First-principles data

[r²SCAN] Pb₃Be₄S₃Te₄ [R3m]: density of electronic states g(E) within roughly 0.4 eV on either side of the Fermi level = 0.176 states/eV per atom
[PBEsol] Cr₄MoN₃ [P6₃/mmc]: density of electronic states g(E) within roughly 0.4 eV on either side of the Fermi level = 0.831 states/eV per atom, largest atomic spin magnetic moment = 2.007 Bohr magnetons
[r²SCAN] Mg₁₂Zn₂In₃Ga [P6̄]: density of electronic states g(E) within roughly 0.4 eV on either side of the Fermi level = 0.361 states/eV per atom
[SG4] PtTiNb₂S₈ [P3m1], external pressure of 1.5 GPa: density of electronic states g(E) within roughly 0.4 eV on either side of the Fermi level = 0.379 states/eV per atom
[r²SCAN] W2O5 [C2/c], -1% biaxial strain in the (001) plane: density of electronic states g(E) within roughly 0.4 eV on either side of the Fermi level = 0.356 states/eV per atom, elastic strain energy = 2.905 meV/atom, direction-averaged in-plane stress σ_ip (positive for tension) = -3.794 GPa
[HSE06] Sc₂GeTe [P3m1], ordered P3m1 structure with 38% unlike-atom pairs: density of electronic states g(E) within roughly 0.4 eV on either side of the Fermi level = 0.241 states/eV per atom
[PBEsol] La3YAu4Ge4 [C2/m]: density of electronic states g(E) within roughly 0.4 eV on either side of the Fermi level = 0.481 states/eV per atom
[AM05] dimagnesium germanide [Pnma], (001) plane strained biaxially by -0.8%: density of electronic states g(E) within roughly 0.4 eV on either side of the Fermi level = 0.226 states/eV per atom
[PBEsol] CoAuCuIn₃ [P3̄m1]: density of electronic states g(E) within roughly 0.4 eV on either side of the Fermi level = 0.610 states/eV per atom
[r²SCAN] RbPdAu₃C₆N₆ [P312] (remark: doubtful: the average over energy may be far from the value at the Fermi level itself, and can even change the other way): density of electronic states g(E) within roughly 0.4 eV on either side of the Fermi level = 0.330 states/eV per atom
[TM] WNbSeTe₃ [P3m1], shear strain of +2.25% between the [11̄00] and [112̄0] directions: density of electronic states g(E) within roughly 0.4 eV on either side of the Fermi level = 0.495 states/eV per atom
[LDA] Ca8Mg5Zn [Cmmm], at 4 GPa: density of electronic states g(E) within roughly 0.4 eV on either side of the Fermi level = 0.783 states/eV per atom
[HSE06] Ca4Zn2N2BiSb [P4/mmm], P4/mmm order with 0% unlike pairs: density of electronic states g(E) within roughly 0.4 eV on either side of the Fermi level = 0.076 states/eV per atom
[PBEsol] Cd3Y3RhCuZn [P-62c]: density of electronic states g(E) within roughly 0.4 eV on either side of the Fermi level = 0.641 states/eV per atom
[rVV10] Hf2TiV2Se10 [P-3m1]: density of electronic states g(E) within roughly 0.4 eV on either side of the Fermi level = 0.492 states/eV per atom, spin polarisation in the vicinity of the Fermi level = 55.99 %, largest atomic spin magnetic moment = 1.292 Bohr magnetons, spin-orbit-induced magnetic anisotropy energy (positive for an easy axis) = -0.072 meV/atom, K_MCA (> 0 for an easy axis) = -0.493 MJ/m³, orbital moment of the most magnetic element = -0.024 Bohr magnetons
[r²SCAN] Co₃RuNi₄Si₄ [Pm] (remark: doubtful: the cells may be in different spin or electronic states, so their differences needn't come from the stated change): density of electronic states g(E) within roughly 0.4 eV on either side of the Fermi level = 0.466 states/eV per atom
[LAK] CoPd₂NiSi₄ [Pm], (001) plane strained biaxially by -2%: density of electronic states g(E) within roughly 0.4 eV on either side of the Fermi level = 0.260 states/eV per atom
[SCAN+rVV10] Ag2As2S7 [C2/m]: density of electronic states g(E) within roughly 0.4 eV on either side of the Fermi level = 0.566 states/eV per atom
[r²SCAN+rVV10] C18H10F2N2O4 [P-1], at 2 GPa: density of electronic states g(E) within roughly 0.4 eV on either side of the Fermi level = 0.076 states/eV per atom
[HSE06] SrCaPt₆Ga₄ [P6/mmm] (remark: doubtful): density of electronic states g(E) within roughly 0.4 eV on either side of the Fermi level = 0.185 states/eV per atom
[HSE06] Nb₃Mo₂WC₂N₄ [Cm]: density of electronic states g(E) within roughly 0.4 eV on either side of the Fermi level = 0.231 states/eV per atom
[r²SCAN] Ge6Si5C3 [Cm], at 8 GPa: density of electronic states g(E) within roughly 0.4 eV on either side of the Fermi level = 0.059 states/eV per atom
[SCAN] WCr2PtP [P4/mmm]: density of electronic states g(E) within roughly 0.4 eV on either side of the Fermi level = 0.909 states/eV per atom, largest atomic spin magnetic moment = 2.901 Bohr magnetons
[PBEsol] In₆N₂P₃Sb [Pm], (010) plane strained biaxially by +1%: density of electronic states g(E) within roughly 0.4 eV on either side of the Fermi level = 0.121 states/eV per atom, elastic strain energy = 1.868 meV/atom, direction-averaged in-plane stress σ_ip (positive for tension) = 1.381 GPa
[WC] Sn₆GePb₅ [P3m1]: density of electronic states g(E) within roughly 0.4 eV on either side of the Fermi level = 0.273 states/eV per atom
[mBEEF] AgBi₂F₈ [C2/m], external pressure of 10 GPa: density of electronic states g(E) within roughly 0.4 eV on either side of the Fermi level = 0.385 states/eV per atom
[AM05] Ca₂LaAg₂Ga₇ [R3̄m]: density of electronic states g(E) within roughly 0.4 eV on either side of the Fermi level = 0.378 states/eV per atom
[LDA] PtSn2Ta2S10 [P-3m1]: density of electronic states g(E) within roughly 0.4 eV on either side of the Fermi level = 0.253 states/eV per atom
[HSE06] Nb₆Pd₇ [R3̄m]: density of electronic states g(E) within roughly 0.4 eV on either side of the Fermi level = 0.841 states/eV per atom
[rev-vdW-DF2] GeAs₂S₂Te₂ [Pmm2], external pressure of 0.5 GPa (remark: doubtful): density of electronic states g(E) within roughly 0.4 eV on either side of the Fermi level = 0.339 states/eV per atom
[PBEsol+SOC] Ru2Ir9Co [P4/mmm]: density of electronic states g(E) within roughly 0.4 eV on either side of the Fermi level = 1.005 states/eV per atom, magnitude of the largest atomic orbital magnetic moment = 0.023 Bohr magnetons
[r²SCAN] RuRh₂In₃ [I4/mmm], (001) plane strained biaxially by +0.75%: density of electronic states g(E) within roughly 0.4 eV on either side of the Fermi level = 0.309 states/eV per atom, elastic strain energy = 1.362 meV/atom, direction-averaged in-plane stress σ_ip (positive for tension) = 1.895 GPa